Fe-Co-Ni compound Fe₂CoNi (P4mm), +3% [110] uniaxial strain; PBEsol; magnetization M: 1.93 μ_B/atom
Sr₂ZrSnO₆ (strontium zirconium tin oxide) (P4/mmm); PBE; CBM effective mass: 0.31 m0
Pb₂Zr₂P₃Cl₃ (P6̄m2); PBE; lowest zone-centre optic mode frequency (negative when imaginary): -52.12 1/cm
ZrTaPd₂Si₄ (zirconium tantalum palladium silicide) (Pm); PBEsol; average Ta-site bond length (7 nearest neighbors): 2.628 Å